Crystal	Symmetry	Case	Method	Remark	²⁹Si isotropic hyperfine coupling constant [MHz]	Anisotropic ²⁹Si hyperfine constant b (A∥ = a + 2b) [MHz]
diamond cubic Si	Fd-3m	Sn on Si's site next to interstitial Fe, charge +1, spin 3/2, about C2v symmetry, nucleus: Si with 4 Si at 2.35 to 2.36 Å, 4.77 Å from the atom with the most spin, mean of 2 alike	r2SCAN on HSE06 geometries	the isotropic part lacks core polarization	2.82	-0.12
4H-SiC	P63mc	interstitial C, 4H polytype, charge +1, spin 1/2, about C1 symmetry, nucleus: Si with 4 C at 1.83 to 1.88 Å, 2.58 Å from the atom with the most spin, mean of 2 alike	DD-PBE0 on HSE06 geometries	the isotropic part lacks core polarization	-67.4	-6.79
β-trisilicon tetranitride	-	Zn substitutional on Si, charge 0, spin 1, about Cs symmetry, nucleus: Si with 4 N at 1.66 to 1.76 Å, 3.52 Å from the atom with the most spin, mean of 2 alike	HSE	the isotropic part lacks core polarization	3.02	-0.21
alpha-quartz silicon(IV) oxide	-	B substitutional on Si paired with H at an interstitial site, charge -1, spin 1/2, about C1 symmetry, nucleus: Si with 4 O at 1.58 to 1.63 Å, 2.37 Å from the atom with the most spin	DD-PBE0 on HSE06 geometries	this charge is never the stable one; the isotropic part lacks core polarization	6.78	-0.51